## Ge1 O8 Si3 (space group P3$_2$21)
r2SCAN results
V/N: 12.8 Å3/atom

## Ag1 As3 Rb2 Se6 (space group P2$_1$/c), N substituting for Se (NSe), at (0.22, 0.11, 0.92) on a 4e lattice site
HSE06 results
(0/-) defect level above the top of the valence band: 0.51 eV
(0/-) defect level below the bottom of the conduction band: 1.63 eV

## magnesium cadmium zinc oxide Mg$_6$CdZnO$_8$ (space group P4/mmm), Al substituting for Mg (AlMg), site multiplicity 1, Wyckoff letter b, coordinates 0, 0, 0.5
HSE06 results
(+/0) defect level above the top of the valence band: 2.94 eV
(+/0) defect level below the bottom of the conduction band: 0.02 eV

## barium tin oxide BaSn$_2$O$_3$ (space group C2/c), (010) slab, terminated by 2 Sn over 2 O, from the bulk band edges
r2SCAN results
CBM depth below vacuum: 2.45 eV

## Sr5CaAl2O8F2 (space group Fmm2), interstitial H, in the growth that favours it most
r2SCAN with HSE06 band edges results
formation energy (charge +1, Fermi level at VBM): -2.00 eV
formation energy (charge -1, Fermi level at VBM): 6.17 eV

## Na3 O3 Sb1 (space group I-43m), F substituting for O (FO)
r2SCAN with HSE06 band edges results
(+/0) defect level above the top of the valence band: 1.90 eV
(+/0) defect level below the bottom of the conduction band: 2.19 eV
(0/-) defect level above the top of the valence band: 2.82 eV
(0/-) defect level below the bottom of the conduction band: 1.26 eV

## indium aluminum phosphide In$_2$AlP$_3$ (space group I-4m2), (116) slab, terminated by In$_2$AlP$_3$ over In$_2$AlP$_3$, from the bulk band edges
HSE06 results
ionization potential (IP): 5.71 eV

## MgTiN2 (space group I41/amd), (001) surface, ending in N over MgTi, from the bulk band edges
r2SCAN results
ionization potential (IP): 4.43 eV

## alpha-Al$_2$O$_3$ (space group R-3c), pair made of Mg substituting for Al and a vacancy on the Al sublattice (MgAl–VAl)
HSE06 results
remark: Mg_Al–v_Al(+2) can rearrange into a lower defect; the host may rearrange around Mg_Al–v_Al(+2); Mg_Al–v_Al can rearrange into a lower defect; another spin is within 0.1 eV
net magnetic moment of the defect with charge +2: 2 μ_B

## TbPO4 (space group I41/amd)
r2SCAN with HSE06 band edges results
remark: only lower bounds
p-type doping limit above the VBM: 0.69 eV
n-type doping limit below the CBM: 1.78 eV

## hafnium zirconium oxide HfZrO$_4$ (space group Pc), pair made of F substituting for O and Ti substituting for Hf (FO–TiHf), long-range-ordered alloy
HSE06 results
binding energy E$_b$ for (F$_{O}$-Ti$_{Hf}$)$^{••}$ formed from F$_{O}^{•}$ + Ti$_{Hf}^{•}$ (energy cost of separating the pair): 0.17 eV
binding energy E$_b$ for (F$_{O}$-Ti$_{Hf}$)$^{•}$ formed from F$_{O}^{•}$ + Ti$_{Hf}^{×}$ (energy cost of separating the pair): 0.16 eV
binding energy E$_b$ for (F$_{O}$-Ti$_{Hf}$)$^{×}$ formed from F$_{O}^{•}$ + Ti$_{Hf}$′ (energy cost of separating the pair): 0.50 eV
binding energy E$_b$ for (F$_{O}$-Ti$_{Hf}$)′ formed from F$_{O}^{•}$ + Ti$_{Hf}$′′ (energy cost of separating the pair): 0.77 eV

## strontium magnesium hydride Sr$_2$MgH$_6$ (space group P-3m1), Li substituting for Mg (LiMg), μ$_i$ fixed by the host's decomposition phases
r2SCAN with HSE06 band edges results
defect formation energy at mid-gap: 1.23 eV